AsH$_3$ on freestanding 1L-WSe$_2$, coverage 0.66 per nm², intact by r2SCAN+rVV10 => d$_{min}$(As_ads···Se_surf), nonbonded 3.63 Å, largest adsorption-induced change in As-H bond length 0.003 Å